Simulation summary

With RPBE on rescaled r2SCAN geometries, we obtain for an O_i center in niobium disilicide in P6222, hexagonal (lowest-energy site, O coordinated by 2 Si, relative to gas-phase O2) (remark: not checked against measurements) a solution energy E_sol excluding zero-point energy of 0.14 eV and an impurity solution energy after r2SCAN zero-point correction of 0.18 eV.
Calculations on the cleavage of the Ga–N bond by aqueous HF2⁻ in the GaF2(H2O)-NHGa(OH)2(H2O) cluster model of GaN (3 additional explicit water molecules, 1 M etchant, pathway in which the metal first binds the incoming group) with r2SCAN-D4/SMD//B3LYP-D4 (remark: this method missed its lab check; the change with temperature is unreliable; rough, as its top isn't a saddle; the metal has fewer neighbors than in many solids, so may react far more easily than its film; the metal may hold too few waters; ωB97M-V's barriers on metals are below measured ones; forms with a further bridge, which can be much lower, were left out) yield a base-10 logarithm of the per-bond Eyring rate in s⁻¹ at 80 °C and an etchant concentration of 1 mol L⁻¹ of 4.1.
Calculations on the Langmuir–Hinshelwood step WCl6* + Si* → WCl5* + SiCl* on Si-precovered (14.5 Si per nm²), Si-terminated tetragonal WSi2(112) (1.24 nm² surface supercell) with harmonic transition-state theory on RPBE//rev-vdW-DF2 (remark: the layer rearranges into a lower form than its reference; an adsorbed state may be short-lived; the surface itself rearranges; the search may have missed a lower arrangement of the layer) yield a log10 of the forward rate constant in s⁻¹ at 200 °C, per site at unit coverages of 1.2, a log10 of the forward rate constant in s⁻¹ at 300 °C, per site at unit coverages of 3.3 and a log10 of the forward rate constant in s⁻¹ at 400 °C, per site at unit coverages of 4.7.
With PBEsol ΔSCF on r2SCAN geometries, we obtain for an N atom (bonded to 1 N at 1.40 Å and 4 Ti at 1.99 to 2.13 Å; 2.5 Å from the defect's centre; 0.3 Å into the electrode from the electrode's outer plane) at interstitial O (2.3 Å into the electrode from the electrode's outer plane) in a stack of MIM structure with a monoclinic HfO2(010) dielectric and TiN(001) electrodes (remark: atoms' shifts narrowly missed their lab check; one small model of the interface; the stack has a lower, rebuilt form; includes a wider rearrangement of the stack; atoms move off their sites) a N 1s XPS peak position in binding energy (EF = 0, calibrated to one measured peak) of 398.24 eV, a N 1s binding energy shift with respect to the average peak position within the electrode without the defect of 0.98 eV, a N 1s ΔBE (initial-state part, ref. mean BE inside the electrode without the defect) of 0.68 eV and a final-state contribution to the N 1s core-level shift relative to the mean line inside the electrode without the defect of 0.30 eV.
With HSE, we obtain for a Si_i center in boron nitride in F-43m, cubic (at the energy minimum of the migration path) (remark: a rival form or path lies close; not checked against measurements) an Ω_rel for q = +2 with EF at the valence-band maximum of 18.1 Å^3 and a charge-state +2 relaxation volume, Fermi level pinned to the conduction band edge of 19.1 Å^3.
Calculations on copper(I) iodide in F-43m, cubic (shear plane (111), shear direction [-1-12], remaining stresses zero) with GGA-PBEsol (remark: not checked against measurements) yield a shear strain (engineering) at peak stress of 32.7 %.
With HSE06 + one-dimensional multiphonon theory, we obtain for a Mo_Cd center in zinc-blende cadmium telluride in F-43m, cubic (spin-polarized, total moment 2 μB at charge state +2 and 3 μB at charge state +1) (remark: from an extrapolated curve; other routes probably dominate; such values missed their lab check badly, and real capture can be far faster) an electron-capture cross section of the +2 charge state at 300 K, direct multiphonon process of 5.1e-22 cm², an electron-capture cross section of the +2 charge state at 450 K, direct multiphonon process of 6.2e-20 cm², a direct multiphonon rate coefficient for electron capture at T = 300 K into the defect with initial charge q = +2 of 1.9e-14 cm³/s and an activation energy of the electron capture cross-section near 300 K, charge state +2 of 0.36 eV.
With LAK on r2SCAN geometries, we obtain for a Zn atom (bonded to 4 O; 3.39 Å from the defect) at an O vacancy (charge +2; the missing O was bonded to 1 Ga and 2 Zn; nearest metals Zn at 2.1 Å, Zn at 2.3 Å, Ga at 2.9 Å, Zn at 3.1 Å and Zn at 3.2 Å) in amorphous indium gallium zinc oxide with an atomic ratio of In:Ga:Zn = 1:1:4 (remark: such values missed their lab check; a learned potential made the glass) a ⁶⁷Zn quadrupole coupling C_Q (eQV_zz/h) of 21.0 MHz.
With DD-RSH-CAM, we obtain for a Be_Zr center in ordered Hf0.5Zr0.5O2 in P21, monoclinic (alloy with an ordered atomic arrangement) (remark: this charge state isn't settled) a nearest-neighbour Be–O distance, charge state +4 of 1.59 angstrom and a displacement of Be from the lattice site in charge state +4 of 1.22 angstrom.
Calculations on H-doped In2O3 (Ia-3, 4.8×10²⁰ cm⁻³, 1.04% of O sites substituted) (periodic dopants in the neutral charge state, lattice vectors of the r2SCAN-relaxed undoped host, spin-orbit effects omitted) with TASK on r2SCAN geometries (remark: not checked against measurements) yield a number of free electrons per dopant atom of 1.
With DD-RSH-CAM, we obtain for a Zr_Al center in ordered In0.25Al0.75As in P-43m, cubic (alloy with an ordered atomic arrangement) (remark: a lower state may be missing; a charge may not be stable; a further charge may be stable; this method missed its lab check) a lower limit of the stable charge states of -1 e.
Calculations on cyclo[CCCH2CCHCHCHCH] on the Al/Cu-terminated θ-CuAl2(101) surface with optB88-vdW//rev-vdW-DF2 (remark: the same calculation in rev-vdW-DF2 missed its lab check) yield a formation energy w.r.t. CH4(g) + H2(g) of 10.24 eV.